1. Rb$_{2}$MnSe$_{2}$ in Ibam, neutral Rb self-interstitial, 30 atoms/cell: r2SCAN (remark: not the ground state; doubtful: the moment doesn't fit the electron count, so bands are partly filled on this k-mesh) theoretical widest gap near the Fermi level 1.788 eV, theoretical gap between filled and empty levels 0.000 eV
2. strontium oxyorthosilicate in P4/ncc, Ir on the Sr site (6-fold site), substitution level 1/12: HSE06 theoretical widest gap near the Fermi level 1.928 eV, theoretical gap between filled and empty levels 1.928 eV, net spin moment of the cell 1 μB